compound & symmetry & case & theory & remark & result \\
\hline
MgPr2Si2(301) surface & P4/mbm & - & r2SCAN meta-GGA & - & surface energy γ 1.23 J/m² \\
Ba3Mo2O9 & R-3c & gap: HSE06, wavelength: 589, thickness: 500 & r2SCAN with independent particles and HSE06's gap, where absorption reaches 1 per μm & by direct transitions alone, 0.13 eV above the indirect gap & threshold energy hν for an absorption coefficient of 1 per micron 4.49 eV \\
AlInO3 & P6_3/mmc & - & r2SCAN+rVV10, averaged at 300 K & - & ⟨m_h*⟩ 2.01 m₀ \\
CeCoSb2 & P4/nmm & - & r2SCAN+rVV10 & - & E_form -0.69 eV per atom \\